PBEsol predicts that Te8S (C2) has a volume of 31 Å³/atom.

PET-OMat-S (machine-learned potential) gives Ti2ZrCN2 (I4mm) a volume of 11 Å³/atom.